Computed values

Task: estimate the DFT (LDA) result for monoclinic Rb₂Ra₂SO₂ (space group #12).
Answer: formation energy referenced to the C2/m phases of Rb₂Ra₂O₃ and Rb₂Ra₂S₃ -6.577 meV per atom